H6PdRb2 (#225) was studied in HSE06, where its calculated bandgap equals 4.54 eV. Within LDA, InNiSb (#216) is found to have a minimum optical phonon frequency ω_min at the Γ point (imaginary modes negative) of 151.1 cm-1. AlMo8NiTi2 (#2) was studied in HSE06, where its average DOS within approximately ±0.4 eV of the Fermi level equals 0.678 states/eV per atom. NiRu3 (#25) was studied in rev-vdW-DF2, where its average DOS within approximately ±0.2 eV of the Fermi level equals 1.038 states/eV per atom and its Fermi velocity averaged over the Fermi surface equals 3.495 10⁵ m/s. Within HSE06+BSE, La3NbO7 (#63) (remark: doubtful) is found to have an Eb^exc of the direct-exciton ground state of 0.709 eV, an optical gap (lowest bright exciton) of 4.102 eV and a 589 nm refractive index with excitonic contributions included of 2.249. Within GW (G₀W₀@r2SCAN), CdO4SnZn2 (#44) is found to have a calculated Eg (direct) of 2.101 eV. Ag2Se3 (R-3m) was studied in LDA, where its E_f equals 0.01 eV per atom. Within MS2, K2NbO6Ru (#225) (remark: doubtful: it includes the strain energy of another functional's geometry) is found to have an E_f of -1.92 eV per atom. Within MACE-MPA-0 (machine-learned potential), BaCrS2 (#129) (+1.5% biaxial strain in the (001) plane) is found to have a mean atomic volume of 25.2 A^3/atom. NiRu7 (#225) was studied in PBEsol, where its bulk modulus K equals 329 GPa. Au3Ta2 (#139) was studied in PET-MAD-S 1.6 (machine-learned potential), where its stiffness matrix element C44 equals 74.45 GPa, its ν (Hill average) equals 0.342, its vL (polycrystal) equals 3.627 km/s, its vt (polycrystal) equals 1.777 km/s and its Debye temperature derived from elastic moduli equals 229.5 K. Ag2Hg7 (#162) was studied in HSE06 (remark: without LO-TO splitting), where its maximum zone-center phonon frequency (no LO-TO splitting) equals 82 cm-1.